DFT results

With r²SCAN, we obtain for ordered Ga0.75Al0.25Sb (Amm2) a cell volume per atom of 29.0 Å³ per atom.